At the r²SCAN level, RhIrZn4Si2 [P-6m2] shows a states at Fermi level with spin-orbit coupling of 0.17 per eV per atom and a cohesive energy with spin-orbit coupling of 3.79 eV/atom.
At the r²SCAN level, Ti2TaSi2 [P4/mbm] shows a states at Fermi level with spin-orbit coupling of 0.42 per eV per atom and a cohesive energy with spin-orbit coupling of 6.01 eV/atom.
According to r²SCAN, Ti2Nb6Sn [C2/m] has a states at Fermi level with spin-orbit coupling of 1.03 per eV per atom.
At the r²SCAN level, Ti2TaNb2B6 [Cmmm] shows a states at Fermi level with spin-orbit coupling of 0.19 per eV per atom and a cohesive energy with spin-orbit coupling of 6.98 eV/atom.
According to r²SCAN, TaNb3Mn8 [P1] has a states at Fermi level with spin-orbit coupling of 0.80 per eV per atom and a cohesive energy with spin-orbit coupling of 4.41 eV/atom.
At the r²SCAN+rVV10 level, BaAu3Sb [Cmcm] shows a states at Fermi level with spin-orbit coupling of 0.30 per eV per atom.
According to r²SCAN, YSc2Hf [C2/m] has a states at Fermi level with spin-orbit coupling of 1.00 per eV per atom and a cohesive energy with spin-orbit coupling of 4.45 eV/atom.
According to r²SCAN, Zr2AuIn [Pmmm] has a states at Fermi level with spin-orbit coupling of 0.53 per eV per atom.
According to r²SCAN, NbGeSb [P4/nmm] has a states at Fermi level with spin-orbit coupling of 0.23 per eV per atom.
At the r²SCAN level, CaRuSb2 [P4/nmm] shows a states at Fermi level with spin-orbit coupling of 0.46 per eV per atom.
At the r²SCAN level, Ti5WAl4 [P4/mmm] shows a states at Fermi level with spin-orbit coupling of 0.53 per eV per atom and a cohesive energy with spin-orbit coupling of 4.83 eV/atom.
According to r²SCAN, Y5Sc5Sn6 [Amm2] has a states at Fermi level with spin-orbit coupling of 0.52 per eV per atom.
According to r²SCAN, Pd4AuS [C2/c] has a states at Fermi level with spin-orbit coupling of 0.53 per eV per atom.
According to r²SCAN, Mg2Hg [Pnma] has a states at Fermi level with spin-orbit coupling of 0.34 per eV per atom.
At the r²SCAN+rVV10 level, KAgPo [P4/nmm] shows a states at Fermi level with spin-orbit coupling of 0.004 per eV per atom.
According to r²SCAN, CaFe4Sb12 [Im-3] has a states at Fermi level with spin-orbit coupling of 0.26 per eV per atom.
According to r²SCAN, V3PtC [Imma] has a states at Fermi level with spin-orbit coupling of 0.37 per eV per atom and a cohesive energy with spin-orbit coupling of 5.88 eV/atom.
According to r²SCAN, NiPt3 [Imm2] has a states at Fermi level with spin-orbit coupling of 0.96 per eV per atom and a cohesive energy with spin-orbit coupling of 5.02 eV/atom.
According to r²SCAN, Mn4NiAuN2 [P-6m2] has a states at Fermi level with spin-orbit coupling of 0.35 per eV per atom.
According to r²SCAN, PtAg3 [C2/m] has a states at Fermi level with spin-orbit coupling of 0.35 per eV per atom.
At the r²SCAN level, Ni5Ir2Zn [Fmm2] shows a states at Fermi level with spin-orbit coupling of 1.15 per eV per atom and a cohesive energy with spin-orbit coupling of 4.68 eV/atom.
At the r²SCAN+rVV10 level, TaNi2S3 [P2_1/m] shows a states at Fermi level with spin-orbit coupling of 0.58 per eV per atom and a cohesive energy with spin-orbit coupling of 5.18 eV/atom.
At the r²SCAN level, La5Ir2Ag [I4/mcm] shows a states at Fermi level with spin-orbit coupling of 1.06 per eV per atom.
According to r²SCAN, CoRhPt2 [P4mm] has a states at Fermi level with spin-orbit coupling of 0.88 per eV per atom and a cohesive energy with spin-orbit coupling of 5.10 eV/atom.
According to r²SCAN, Ba3Au4Si4 [C2/m] has a states at Fermi level with spin-orbit coupling of 0.49 per eV per atom.
According to r²SCAN, PdTa3S6 [P6_3/mcm] has a states at Fermi level with spin-orbit coupling of 0.59 per eV per atom.
According to r²SCAN, CuRhTeO6 [P-31c] has a states at Fermi level with spin-orbit coupling of 0.42 per eV per atom.
At the r²SCAN level, Zr3CSbN [P-3m1] shows a states at Fermi level with spin-orbit coupling of 0.52 per eV per atom.
At the r²SCAN+rVV10 level, La2IrCl [R-3m] shows a states at Fermi level with spin-orbit coupling of 0.32 per eV per atom and a cohesive energy with spin-orbit coupling of 5.61 eV/atom.
At the r²SCAN level, Y2Pd2Bi [P4/mbm] shows a states at Fermi level with spin-orbit coupling of 0.64 per eV per atom.
According to r²SCAN, Th8In [I4/mmm] has a states at Fermi level with spin-orbit coupling of 1.26 per eV per atom.
According to r²SCAN, Pt3Au2 [R-3m] has a states at Fermi level with spin-orbit coupling of 0.95 per eV per atom.